Simulation summary

scheelite calcium wolframate, point defect Cl(O); r2SCAN with HSE06 band edges (remark: further charges may be stable); no. of unpaired e⁻ (charge +1): 0.00; no. of unpaired e⁻ (charge 0): 1
zirconium(IV) molybdate (ZrMo₂O₈) in C2/m, point defect Mo(Zr); r2SCAN+rVV10 with HSE06 band edges; no. of unpaired e⁻ (charge +2): 0.00; no. of unpaired e⁻ (charge +1): 1; no. of unpaired e⁻ (charge 0): 2; no. of unpaired e⁻ (charge -1): 3
BiO(NO3) in Pcca, interstitial Li; r2SCAN+rVV10 with HSE06 band edges (remark: further charges may be stable); no. of unpaired e⁻ (charge +1): 0.00; no. of unpaired e⁻ (charge 0): 1
stannite Cu₂ZnSiTe₄, point defect P(Si); r2SCAN+rVV10 with HSE06 band edges; no. of unpaired e⁻ (charge +1): 0.00; no. of unpaired e⁻ (charge 0): 1; no. of unpaired e⁻ (charge -1): 0.00